Calculations on Ba₂SbNbO₆ (P4/mmm) with MACE-MPA-0 (machine-learned potential) yield an enthalpy of formation of -2.54 eV/atom.
With MACE-MPA-0 (machine-learned potential), we obtain for NaOH (Pbcm) an enthalpy of formation of -1.44 eV/atom. In the lab, NaOH (α, Cmcm) shows a formation enthalpy of -1.474 eV/atom (298 K).
With PET-OMat-S (machine-learned potential), we obtain for ordered Cd₀.₂Mg₀.₈S (P3m1) an enthalpy of formation of -1.27 eV/atom.
Calculations on GaIn2N3 (P3m1) with PET-OMAD-S (machine-learned potential) yield an enthalpy of formation of -0.15 eV/atom.
Calculations on CsTlIBr (P4/mmm) with r²SCAN (remark: doubtful: it includes the strain energy of another functional's geometry) yield an enthalpy of formation of -1.42 eV/atom.
With PET-MAD-S 1.6 (machine-learned potential), we obtain for WTaAl₂ (P3m1) an enthalpy of formation of 0.07 eV/atom.
Calculations on Ga₅AlAs₃Sb₃ (P3m1) with LDA (remark: doubtful: it includes the strain energy of another functional's geometry) yield an enthalpy of formation of -0.18 eV/atom.
With GGA-PBEsol, we obtain for ordered Sn₀.₃₇₅Si₀.₆₂₅ (R3m) (remark: doubtful: it includes the strain energy of another functional's geometry) an enthalpy of formation of 0.15 eV/atom.
Calculations on Pb2TeS (P4/mmm) with PET-OMat-S (machine-learned potential) yield an enthalpy of formation of -0.41 eV/atom.
Calculations on zincblende Si₀.₅Ge₀.₅ with PET-OMat-S (machine-learned potential) yield an enthalpy of formation of 0.03 eV/atom.
With WC, we obtain for GaInAsSb (Pmm2) (remark: doubtful: it includes the strain energy of another functional's geometry) an enthalpy of formation of -0.13 eV/atom.
With SevenNet-l3i5+D3(BJ) (machine-learned potential), we obtain for ZrNb₂Si₃O₁₂ (P1) an enthalpy of formation of -2.60 eV/atom.
Calculations on ScBAl₂N₄ (Pm) with PET-OMat-S (machine-learned potential) yield an enthalpy of formation of -1.21 eV/atom.
Calculations on Sn₃C₃Si₂ (P3m1) with LDA yield an enthalpy of formation of 0.80 eV/atom.
Calculations on DyGdPt (Pnma) with PBE+U yield an enthalpy of formation of -0.88 eV/atom.
Calculations on VNbSiN (R3m) with r²SCAN yield an enthalpy of formation of -0.70 eV/atom.